| Compound | Symmetry | System | Functional | Result |
|---|---|---|---|---|
| SnAs3 | R-3m | - | r²SCAN | crystal density 5.84 g cm⁻³; energy relative to competing phases 0 meV per atom; atomisation energy per atom 3.01 eV atom⁻¹; density of states at the Fermi energy 0.22 per eV per atom |
| MgZn2Be3Te6 | C2 | - | HSE | theoretical minimum direct energy gap 2.85 eV |
| K2Rb2OCl2 | I4/mmm | - | r2SCAN+rVV10 | cell volume per atom 30.1 A^3/atom |
| WTiO4 | P2/c | - | r2SCAN+U | cell volume per atom 12.2 A^3/atom |
| Y4GaO6(AsO4) | Cc | - | r²SCAN | compression modulus 78 GPa |
| Al4Ti2C5 | R-3m | - | r²SCAN | compression modulus 200 GPa |
| Be7Co4Ti3Si | Fm-3m | - | r²SCAN | formation energy from the elements -0.39 eV atom⁻¹ |
| MnB4 | Pnnm | - | r²SCAN | elongation of the equilibrium crystal shape 1.35; equilibrium crystal shape (ECS) flatness 1.22; largest {hkl} Wulff area fraction 49 %; weighted surface energy γ̄ (Wulff shape) 2.54 J m-2; formation energy ΔE_f for a 5 nm crystallite -0.083 eV atom⁻¹; sphericity of the Wulff shape 0.90 |
| WTiO5 | P4/n | - | r2SCAN+U | magnetization M 0.00 μ_B/atom |
| PdW2Ta | P4_2/mmc | (112) facet | r²SCAN | molecular H2O adsorption energy (DFT, r2SCAN) -1.11 eV |
| PbZn31S32 | P-43m | - | r²SCAN | magnetization M 0.00 μ_B/atom |
| Cu3AsSeS3 | Cm | - | r²SCAN | shear modulus 33 GPa; modulus of elasticity in tension 87 GPa |
| Ga3InGe2S2 | Pc | - | r²SCAN | crystal density 4.73 g cm⁻³; energy relative to competing phases 27 meV per atom; atomisation energy per atom 3.42 eV atom⁻¹ |
| Ti2SrBaO6 | P4/mmm | - | r²SCAN | formation energy from the elements -3.43 eV atom⁻¹ |
| alpha-Ga4GeO8 | - | - | r²SCAN | crystal density 5.65 g cm⁻³; energy relative to competing phases 1 meV per atom; atomisation energy per atom 4.94 eV atom⁻¹ |
| K2NiSnSe4 | I4/mcm | - | r²SCAN | formation energy from the elements -0.82 eV atom⁻¹ |